Compound	Symmetry	Case	Method	Remark	Result
h-yttrium indium oxide	-	Mg_Y center, Wyckoff position 2a (0, 0, 0)	r2SCAN with HSE06 band edges	-	no. of unpaired e⁻ (charge +2) 1; no. of unpaired e⁻ (charge +1) 0.00; no. of unpaired e⁻ (charge 0) 1; no. of unpaired e⁻ (charge -1) 0.00
LiN3Si2	Cmc21	O_N center, Wyckoff position 4a (0, 0.23, 0.57)	r2SCAN with HSE06 band edges	-	no. of unpaired e⁻ (charge +1) 0.00; no. of unpaired e⁻ (charge -1) 0.00; no. of unpaired e⁻ (charge -2) 1; no. of unpaired e⁻ (charge -3) 0.00
BaPt2S3	P41212	Cl_S center, 8b site (0.17, 0.26, 0.75)	r2SCAN with HSE06 band edges	-	no. of unpaired e⁻ (charge +1) 0.00; no. of unpaired e⁻ (charge 0) 1; no. of unpaired e⁻ (charge -1) 0.00
P2Sr2Zn	Cmc21	O_P center, Wyckoff position 4a (0, 0.44, 0.8)	r2SCAN+rVV10 with HSE06 band edges	-	no. of unpaired e⁻ (charge +1) 0.00; no. of unpaired e⁻ (charge 0) 1; no. of unpaired e⁻ (charge -1) 0.00
BeNa2O4Si	P21/c	Vac_Be center	r2SCAN with HSE06 band edges	-	no. of unpaired e⁻ (charge -1) 1; no. of unpaired e⁻ (charge -2) 0.00
C8H14ClGaN6S2	P-1	O_Cl center	r2SCAN+rVV10 with HSE06 band edges	-	no. of unpaired e⁻ (charge 0) 1; no. of unpaired e⁻ (charge -1) 0.00
uranium(VI) oxide (UO3)	Pm-3m	Sb_U center	r2SCAN with HSE06 band edges	The perfect crystal gains by a distortion that a defect or a carrier set off in another calculation, so it is probably unstable at 0 K, and these numbers are for the undistorted form	no. of unpaired e⁻ (charge 0) 1; no. of unpaired e⁻ (charge -1) 0.00
C2LiO2	C2/m	Vac_C center, Wyckoff site 4i, x = 0.36, y = 0, z = 0.33	r2SCAN with HSE06 band edges	-	no. of unpaired e⁻ (charge +1) 1; no. of unpaired e⁻ (charge 0) 0.00; no. of unpaired e⁻ (charge -1) 1
chalcopyrite copper aluminum diselenide	-	Vac_Se center	r2SCAN with HSE06 band edges	-	no. of unpaired e⁻ (charge +2) 0.00; no. of unpaired e⁻ (charge 0) 0.00; no. of unpaired e⁻ (charge -1) 1; no. of unpaired e⁻ (charge -2) 0.00
α-Ga2O3	R-3c	interstitial Ga	r2SCAN with HSE06 band edges	further charges may be stable	no. of unpaired e⁻ (charge +3) 0.00; no. of unpaired e⁻ (charge +2) 1
GaNbO6Sr2	I4/m	Fe_Nb center	r2SCAN with HSE06 band edges	further charges may be stable	no. of unpaired e⁻ (charge +1) 4; no. of unpaired e⁻ (charge 0) 3; no. of unpaired e⁻ (charge -1) 4; no. of unpaired e⁻ (charge -2) 5; no. of unpaired e⁻ (charge -3) 4
Au2(SeO3)2(SeO4)	Cmc21	interstitial H	r2SCAN+rVV10 with HSE06 band edges	further charges may be stable	no. of unpaired e⁻ (charge +1) 0.00; no. of unpaired e⁻ (charge 0) 1